Computed values

monoclinic ZrO2 (P21/c), Ga on Zr's site next to Ga on Zr's site, charge -1, spin 1/2, about C1 symmetry, nucleus: Ga with 4 O at 1.91 to 1.94 Å, part of the defect, 2.61 Å from the atom with the most spin
functional: DD-PBE0 on HSE06 geometries
remark: this charge is never the stable one
CQ(⁶⁹Ga): 32.8 MHz
spin density integrated over the atom's Voronoi cell: -0.005 electrons

β-Ga2O3 (C2/m), Li_Ga–Li_i center, charge 0, spin 1/2, on the Ga site with 4 O at a mean 1.84 Å, about C1 symmetry, nucleus: Ga with 6 O at 1.93 to 2.06 Å, 2.0 Å from the atom with the most spin
functional: DD-PBE0 on HSE06 geometries
remark: a lower, rearranged state exists
CQ(⁶⁹Ga): 11.6 MHz
spin density integrated over the atom's Voronoi cell: -0.006 electrons